{"compound": "TiSi2", "space_group": "#70", "system": "vacancy-mediated migration of Ga, Si-site substitutional–vacancy pair, vacancy also on the Si site, a shortest and c longest axis", "method": "optB86b-vdW on r2SCAN geometries", "remark": "the same calculation in r2SCAN missed its lab check", "E_a for diffusion at constant c_v [eV]": 0.49}
{"compound": "TiN", "space_group": "#225", "system": "vacancy-mediated migration of Co, on the N sublattice, in a pair with one N vacancy", "method": "r²SCAN", "remark": "this method missed its lab check", "E_a for diffusion at constant c_v [eV]": 2.64}